Q: What does ωB97M-V/SMD//B3LYP-D4 with no outer waters give for [Au(C2HO4)(H2O)] in water (linear, singlet, ligand bound by 1 carboxyl O, protonated at carboxyl O; ligand, in any protonation state: oxalate)?
A: The Wiberg index of the gold–carboxyl oxygen bond is 0.37 and the Au–OH₂ bond order (Wiberg) is 0.30.

Q: What does RPBE//r2SCAN+rVV10 give for the ligand transfer O* + BBr3 → O-BBr2* + Br*, which hands Br to a top Sn atom (originally bonded to 5 O) on (110)-oriented rutile SnO2 with a bare surface (in-plane supercell area: 1.29 nm2) (remark: not checked against measurements; sensitive to the slab's thickness)?
A: The binding energy of the reactant on the surface before reaction (negative if bound) is 0.59 eV and the reaction energy from the separated reactants to the product is -1.64 eV.

Task: estimate the r2SCAN molecular dynamics result for the recoil ejection of H from the surface of initially clean Si(100)-p(2×2) (asymmetric dimers) with 6.8 HCl/nm² added (single recoil event of 3.861 eV, H knocked outward at 0° to the surface normal, starting 1.87 Å below the highest atom, 1 H-Si bond to the substrate, 1.18 nm² supercell at 0 K).
Answer: vertical rise Δz of H at 50.95 fs 3.51 Å

Q: What does HSE06 on r2SCAN geometries give for an H atom (neighbours Ga at 1.61 Å (which has 3 O), In at 2.33 Å (4 O); nearest O at 2.37 and 2.56 Å) at an O vacancy with one H 2.8 Å away (charge 0; as H on metal; the missing O was bonded to 1 In and 2 Ga; the metals nearest to the vacant site are Ga at 2.1 Å, In at 2.2 Å, Ga at 2.6 Å, In at 2.8 Å and Ga at 3.2 Å) in amorphous indium-gallium oxide (1:5 In:Ga) (remark: a learned potential made the glass; this form is never the stable one in HSE06)?
A: The Ns↑ − Ns↓ in the atom's PAW sphere is 0.006 electrons.

Task: estimate the DFT (r2SCAN) result for bismuth interstitial in amorphous Ru50Ti50 (initially placed in the largest voids and relaxed, averaged over sites) (remark: a learned potential made the glass).
Answer: q_Bader(Bi) at the lowest-barrier saddle point -0.49 e, Bader volume of Bi at the transition state of the easiest hop 23.0 Å^3, Bi magnetic moment at the saddle point of the easiest hop 0 μ_B and Bi nearest-neighbor distance in the transition state of the easiest hop 2.63 Å

Task: estimate the PBEsol on rescaled r2SCAN geometries result for cleavage along the (11-20) plane of Pd2Al3 (space group P-3m1) (D5₁₃, cleaved between planes 2.11 Å apart, Pd and Al outermost on both faces) (remark: not checked against measurements).
Answer: ideal work of separation to form two surfaces relaxed with (1×1) periodicity 3.10 J/m2, sum of the unrelaxed surface energies of the two cleavage faces (γ1 + γ2) 3.18 J/m2 and peak cohesive stress in unrelaxed cleavage, approximated by the stress at r2SCAN's peak-stress opening 20.6 GPa

Task: estimate the DFT (r2SCAN) result for a Ga atom (bonded to 4 O; 3.80 Å from the defect) at an O vacancy (charge 0; the missing O was bonded to 3 Ga; nearest metals Ga at 1.4 Å, Ga at 1.5 Å, Ga at 2.3 Å, Ga at 3.3 Å and Ga at 3.3 Å) in amorphous Ga2O3 (remark: not checked against measurements; a learned potential made the glass; with the core hole its sign may differ).
Answer: initial-state Ga 1s core-level binding energy shift relative to the Ga average in the defect-free film -0.34 eV and initial-state Ga 1s core-level shift (CLS) from the same atom's binding energy in the pristine structure -0.11 eV

Task: estimate the harmonic transition-state theory on rev-vdW-DF2 result for the elementary step RhCl3* → RhCl2* + Cl* on B-covered Rh(111) with 23.8 preadsorbed B atoms per nm² (periodic surface cell of 1.01 square nanometres) (remark: this method missed its lab check on clean surfaces' barriers; the surface itself rearranges; the layer rearranges into a lower form than its reference; an adsorbed state may be short-lived; it may split as it lands; the layer has a lower arrangement that the search missed; the saddle has no imaginary mode on a rigid slab; counts from the reactant's rearranged layer; the saddle is mainly another motion than the bond's breaking; may be too fast, as any rise to the separated fragments isn't counted).
Answer: lg(k_fwd/s⁻¹) at 200 °C 12.2, lg(k_fwd/s⁻¹) at 300 °C 12.2 and lg(k_fwd/s⁻¹) at 400 °C 12.2